Calculated properties

gaseous Zr(OMe)4(CO), name: carbonyltetramethoxozirconium by r²SCAN-D4//ωB97X-D3(BJ) (remark: not checked against measurements) → vertical ionization potential 8.49 eV, adiabatic ionisation energy 8.26 eV, EA_adiab 0.71 eV, VDE of the anion 1.69 eV
gaseous GeH2(iBu), name: dihydrido(isobutyl)germanium by CCSD(T)//ωB97X-D3(BJ) (remark: not checked against measurements) → vertical ionization potential 7.88 eV, adiabatic ionisation energy 6.92 eV, vertical EA 0.85 eV, EA_adiab 1.52 eV, VDE of the anion 2.07 eV